Calculated properties

1. clean Ti-terminated TiN(111) surface with an adsorbed Nb_6 cluster, adsorption only, no surface reaction: RPBE (remark: the same calculation in r2SCAN+rVV10 missed its lab check; a larger cell may hold a lower, longer shape; the slab's magnetism may be an artefact) energy of the heaped or upright form relative to the flat-lying form 0.14 eV
2. Mg_4 cluster supported on bare rutile TiO2(110), adsorption only, no surface reaction: HSE06+D3(BJ)//r2SCAN+rVV10 (remark: the same calculation in r2SCAN+rVV10 missed its lab check; the program warned about an electronic state; depends on the slab's thickness) energy of the heaped or upright form relative to the flat-lying form 0.52 eV
3. 6-atom palladium cluster on oxygen-covered W(110) (1/2 monolayer, three-fold hollows, 2×1), adsorption only, no surface reaction: RPBE (remark: the same calculation in r2SCAN+rVV10 missed its lab check; a larger cell may hold a lower, longer shape; the flat form isn't level) energy of the heaped or upright form relative to the flat-lying form 0.98 eV
4. a 6-atom Mn cluster on Ru(0001), with a full layer of H in fcc hollows, unreacted with the surface: r2SCAN+rVV10 (remark: this method missed its lab check; a larger cell may hold a lower, longer shape; rests on an intact structure that is metastable against reacting with the surface) energy of the heaped or upright form relative to the flat-lying form 0.61 eV
5. clean NiAl(110) surface with an adsorbed Au_4 cluster, adsorption only, no surface reaction: r2SCAN+rVV10 (remark: this method missed its lab check; a larger cell may hold a lower, longer shape) energy of the heaped or upright form relative to the flat-lying form 0.43 eV
6. Fe_4/h-BN monolayer, adsorption only, no surface reaction: HSE06+D3(BJ)//r2SCAN+rVV10 (remark: the same calculation in r2SCAN+rVV10 missed its lab check; the flat form isn't level) energy of the heaped or upright form relative to the flat-lying form -0.62 eV
7. Mn5 cluster on Pt(111), adsorption only, no surface reaction: PBEsol (remark: the same calculation in r2SCAN+rVV10 missed its lab check) energy of the heaped or upright form relative to the flat-lying form 1.46 eV
8. Mg_6/β-Mo2N(001) (bare surface), adsorption only, no surface reaction: r2SCAN+rVV10 (remark: this method missed its lab check; a larger cell may hold a lower, longer shape; the slab's magnetism may be an artefact) energy of the heaped or upright form relative to the flat-lying form 1.15 eV
9. a 4-atom Mg cluster on Al(111), unreacted with the surface: PBEsol (remark: the same calculation in r2SCAN+rVV10 missed its lab check) energy of the heaped or upright form relative to the flat-lying form 0.82 eV
10. Fe5 cluster on defective freestanding 1L-MoS2, with 1 of every 16 top-face S atoms missing, adsorption only, no surface reaction: rev-vdW-DF2 (remark: the same calculation in r2SCAN+rVV10 missed its lab check; the flat form isn't level) energy of the heaped or upright form relative to the flat-lying form -1.18 eV
11. clean ZrN(100) surface with an adsorbed Bi_6 cluster, adsorption only, no surface reaction: r2SCAN+rVV10 (remark: this method missed its lab check; the program warned about an electronic state; the flat form isn't level) energy of the heaped or upright form relative to the flat-lying form 0.20 eV
12. Ru4 supported on trimethylsilylated α-cristobalite SiO2(101) with OSiMe3 and OH surface densities of 2.4 and 2.4 nm⁻², respectively, adsorption only, no surface reaction: HSE06+D3(BJ)//r2SCAN+rVV10 (remark: the same calculation in r2SCAN+rVV10 missed its lab check; may include a change of the surface itself; an atom lies within the surface; the flat form isn't level) energy of the heaped or upright form relative to the flat-lying form -0.02 eV
13. clean TiC(100) surface with an adsorbed Nb_5 cluster, adsorption only, no surface reaction: PBEsol (remark: the same calculation in r2SCAN+rVV10 missed its lab check) energy of the heaped or upright form relative to the flat-lying form 0.58 eV
14. adsorbed 6-atom Co cluster on the clean hexagonal La2O3 (0001) facet, adsorption only, no surface reaction: rev-vdW-DF2 (remark: the same calculation in r2SCAN+rVV10 missed its lab check) energy of the heaped or upright form relative to the flat-lying form -0.72 eV
15. a 5-atom Sn cluster on bare β-Si3N4(0001), unreacted with the surface: PBEsol (remark: the same calculation in r2SCAN+rVV10 missed its lab check; the surface is metastable, as it has a lower form) energy of the heaped or upright form relative to the flat-lying form 1.33 eV
16. 4-atom indium cluster supported on monolayer SnS2 in the 1T phase, adsorption only, no surface reaction: PBEsol (remark: the same calculation in r2SCAN+rVV10 missed its lab check) energy of the heaped or upright form relative to the flat-lying form 0.24 eV
17. 6-atom rhenium cluster supported on monolayer PtSe2 in the 1T phase, adsorption only, no surface reaction: r2SCAN+rVV10 (remark: this method missed its lab check; rests on an intact structure that is metastable against reacting with the surface) energy of the heaped or upright form relative to the flat-lying form -3.44 eV
18. adsorbed 2-atom Bi cluster on hydroxylated monoclinic-phase HfO2(-111) carrying 2.3 terminal and 2.3 bridging OH per nm², adsorption only, no surface reaction: r2SCAN+rVV10 (remark: this method missed its lab check) energy of the heaped or upright form relative to the flat-lying form 0.55 eV
19. a 5-atom Nb cluster on monolayer MoTe2, unreacted with the surface: r2SCAN+rVV10 (remark: this method missed its lab check; the flat form isn't level) energy of the heaped or upright form relative to the flat-lying form -1.57 eV
20. 6-atom magnesium cluster supported on monolayer HfS2 in the 1T phase, adsorption only, no surface reaction: HSE06+D3(BJ)//r2SCAN+rVV10 (remark: the same calculation in r2SCAN+rVV10 missed its lab check; the flat form isn't level) energy of the heaped or upright form relative to the flat-lying form -0.55 eV
21. a 4-atom Bi cluster on bare RuO2(110), unreacted with the surface: r2SCAN+rVV10 (remark: this method missed its lab check; the slab's magnetism may be an artefact) energy of the heaped or upright form relative to the flat-lying form 0.66 eV
22. a 3-atom Mn cluster on bare MgO(100), unreacted with the surface: PBEsol (remark: the same calculation in r2SCAN+rVV10 missed its lab check) energy of the heaped or upright form relative to the flat-lying form -0.44 eV
23. Pd6 cluster on Ir(111), adsorption only, no surface reaction: PBEsol (remark: the same calculation in r2SCAN+rVV10 missed its lab check; a larger cell may hold a lower, longer shape) energy of the heaped or upright form relative to the flat-lying form 1.23 eV
24. clean RuAl(110) surface with an adsorbed Ag_6 cluster, adsorption only, no surface reaction: PBEsol (remark: the same calculation in r2SCAN+rVV10 missed its lab check; a larger cell may hold a lower, longer shape) energy of the heaped or upright form relative to the flat-lying form 0.49 eV
25. Mg_3 cluster on hydroxylated α-Al2O3(0001) with 15.3 bridging OH groups per nm², adsorption only, no surface reaction: PBEsol (remark: the same calculation in r2SCAN+rVV10 missed its lab check; may include a change of the surface itself; the flat form isn't level) energy of the heaped or upright form relative to the flat-lying form -0.64 eV
26. 3-atom magnesium cluster supported on the bare (10-10) surface of wurtzite ZnO, adsorption only, no surface reaction: r2SCAN+rVV10 (remark: this method missed its lab check; a larger cell may hold a lower, longer shape; rests on an intact structure that is metastable against reacting with the surface) energy of the heaped or upright form relative to the flat-lying form 0.47 eV
27. Re_5 on clean Ta-terminated θ-TaN(0001), adsorption only, no surface reaction: r2SCAN+rVV10 (remark: this method missed its lab check; a larger cell may hold a lower, longer shape; the program warned about an electronic state; the slab's magnetism may be an artefact) energy of the heaped or upright form relative to the flat-lying form 1.81 eV
28. Re5 cluster on Ta(110), adsorption only, no surface reaction: PBEsol (remark: the same calculation in r2SCAN+rVV10 missed its lab check) energy of the heaped or upright form relative to the flat-lying form 2.07 eV
29. clean InP(110) surface with an adsorbed Sb_4 cluster, adsorption only, no surface reaction: rev-vdW-DF2 (remark: the same calculation in r2SCAN+rVV10 missed its lab check) energy of the heaped or upright form relative to the flat-lying form 0.41 eV
30. niobium cluster (n = 5) on a graphene support, adsorption only, no surface reaction: r2SCAN+rVV10 (remark: this method missed its lab check; the program warned about an electronic state) energy of the heaped or upright form relative to the flat-lying form -1.53 eV
31. 2-atom Fe nanocluster on the CH3-capped Si(111) surface, one CH3 per top Si atom, adsorption only, no surface reaction: rev-vdW-DF2 (remark: the same calculation in r2SCAN+rVV10 missed its lab check; an atom lies within the surface; the lowest form lies wholly beneath the top layer; the flat form isn't level) energy of the heaped or upright form relative to the flat-lying form 1.39 eV